| Formula | Symmetry | Theory | Result |
|---|---|---|---|
| LaCrCl5F | I4mm | PBEsol | highest phonon frequency at q = 0 for the cell used in the calculation 449.2 cm-1; maximum local spin moment 2.470 Bohr magnetons |
| Pd6TeS5 | R32 | PET-OMAD-S (machine-learned potential) | highest phonon frequency at q = 0 for the cell used in the calculation 270.4 cm-1 |
| MgCuAgTiS4 | I-4 | AM05 | highest phonon frequency at q = 0 for the cell used in the calculation 415.9 cm-1 |
| BeZnSeTe | P3m1 | PBEsol | highest phonon frequency at q = 0 for the cell used in the calculation 513.6 cm-1 |
| NiPd7Cu4Sn4 | P-43m | MACE-MPA-0 (machine-learned potential) | highest phonon frequency at q = 0 for the cell used in the calculation 185.1 cm-1 |
| Pb2HgSnTeSe3 | Pm | PET-MAD-S 1.6 (machine-learned potential) | highest phonon frequency at q = 0 for the cell used in the calculation 139.0 cm-1 |
| Ba4Al4P4ON | Cmmm | SevenNet-0 (machine-learned potential) | highest phonon frequency at q = 0 for the cell used in the calculation 373.2 cm-1; E_mix (ref. Ba2Al2P2O and Ba2Al2P2N, both I4/mmm) -8.151 meV atom⁻¹ |
| ordered Ru2Si1.5Ge1.5 | C222 | PET-MAD-S 1.6 (machine-learned potential) | highest phonon frequency at q = 0 for the cell used in the calculation 423.7 cm-1; E_mix (ref. Ru2Ge3 and Ru2Si3, both P-4c2) 27.08 meV atom⁻¹ |